Q: What does HSE06 give for the Nb-Zr pair (Nb_Hf–Zr_Hf) in monoclinic hafnium oxide (remark: shallow levels aren't counted)?
A: The highest stable charge is 1 e and the lowest stable charge is -1 e.

Q: What does HSE06 give for the Ga-Mo pair (Ga_In–Mo_In) in cubic indium oxide (remark: shallow levels aren't counted)?
A: The highest stable charge is 3 e and the lowest stable charge is 1 e.

Task: estimate the HSE06 result for the S-Ti pair (S_C–Ti_Si) in 4H-silicon carbide (remark: shallow levels aren't counted).
Answer: highest stable charge 2 e and lowest stable charge 0 e

Task: estimate the HSE06 result for the vacancy-H pair (V_Ga–H_i) in zinc blende gallium phosphide (No. 216) (remark: shallow levels aren't counted).
Answer: highest stable charge 0 e and lowest stable charge -2 e